Computed values

* Ni in Fm-3m, (311) surface, 9.4 Å film: DFT-PBEsol DOS(EF) 1.584 states/eV per atom, spin polarization ratio near the Fermi energy -80.44 %, largest single-site spin moment (m_max) 0.767 μ_B
* CuNi2I6 in No. 12: r2SCAN+rVV10 (remark: not the ground state) DOS(EF) 0.603 states/eV per atom, spin polarization ratio near the Fermi energy 5.53 %, largest single-site spin moment (m_max) 1.366 μ_B
* (010)-oriented CaHfSi2 surface in No. 38, 10.0 Å film: DFT-PBEsol DOS(EF) 0.553 states/eV per atom
* (11-20)-oriented Si2CGe surface in No. 160, 8.4 Å film: DFT-PBEsol (remark: doubtful: the cells may differ in a second way, such as a distortion that only some of them made, so their differences needn't come from the stated change) DOS(EF) 0.333 states/eV per atom